First-principles data

Within DFT (r2SCAN), Co on Ge's site in rutile GeO2 (P42/mnm) (in its lowest form at each charge) (remark: not checked against measurements) is found to have a relaxation volume (charge state -2, electron reservoir at the VBM) of 7.3 Å3 and a ΔV$_{rel}$ (q = -2, E$_F$ = E$_C$) of -9.1 Å3. Within HSE06 on r²SCAN geometries, the 24 In atoms in a-InGaZnO$_4$ model prepared by cooling at 3 K/ps (quenched structure 7, no defects) (remark: such values missed their lab check, which had only other elements; a learned potential made the glass) is found to have an all-site mean magnitude of C_Q (e²qQ/h) for ¹¹⁵In of 191 MHz, a ⟨abs(C_Q)⟩ of ¹¹⁵In over the 9 sites with 5 In–O bonds each of 179 MHz and a ⟨abs(C_Q)⟩ of ¹¹⁵In over the 13 sites with 6 In–O bonds each of 193 MHz. Within DFT (r2SCAN), amorphous TaN with one added B atom (initial guess: largest voids, structure relaxed, mean across sites) (remark: this method missed its lab check; a learned potential made the glass; single hops understate the barrier to diffusion) is found to have a lowest single-hop migration barrier of 1.08 eV and a solution energy at the transition state of the lowest-barrier hop (bulk B reference) of 1.61 eV. rutile TiO2 with 1 Ga for Ti and 1 interstitial H in 8 formula units (lowest arrangement found, stress-free, space group P1, the ideal rutile cell's axes a ≤ b, single domain at 0 K and fixed strain) was studied in DFT (PBEsol) (remark: the same calculation in r2SCAN+rVV10 missed its lab check; a very soft mode makes the permittivity uncertain along one axis; the cell is polar, so this may be a frozen ferroelectric's response; undoped rutile TiO2 comes out much too soft), where its min. principal dielectric constant (static) equals 86.8, its intermediate principal static relative permittivity equals 212 and its largest principal static dielectric constant equals 550. Within RPBE, an antimony-on-zirconium substitution ($\mathrm{Sb_{Zr}}$) in B1 ZrN (remark: not checked against measurements) is found to have a diagonal component of the isotropic elastic dipole tensor, P$_{11}$ = P$_{22}$ = P$_{33}$ (positive for lattice expansion) of 8.9 eV. the reaction Ru(CH2CHCH2)2(cod)(g) → Ru(s) + 17/2 C(s) + 11/2 CH4(g) (cod: 1,5-cyclooctadiene) was studied in r²SCAN+rVV10//rev-vdW-DF2 (remark: this method missed its lab check, putting depositions too far uphill), where its ΔE$_{elec}$ of reaction equals -6.38 eV, its Gibbs reaction energy at 200 °C, all gases at 1 bar each equals -9.77 eV, its Gibbs reaction energy at 300 °C, all gases at 1 bar each equals -10.40 eV and its Gibbs reaction energy at 400 °C, all gases at 1 bar each equals -11.01 eV. A Si atom (in C5H13O2Si; bonded to 2 O and C, and to 2 Mo of the surface) of reacted Si(nPr)(OMe)3 (split into C5H13O2Si (on Mo) and CH3O (on Mo)) on clean Mo(110) (θ = 0.65 nm⁻²) was studied in PBEsol ΔSCF on r²SCAN+rVV10 geometries (remark: not checked against measurements; other products may be lower), where its core-level Si 2p3/2 binding-energy shift (relative to Si bonded to 3 O and C in gaseous Si(nPr)(OMe)3, after adding the adsorbate-free surface's work function) equals -1.44 eV. Within ωB97M-V//PBE0-D3(BJ), the gas-phase reaction BHCl2 → BCl2 + H (remark: not checked against measurements) is found to have a 298 K enthalpy of reaction of 443.7 kJ mol⁻¹.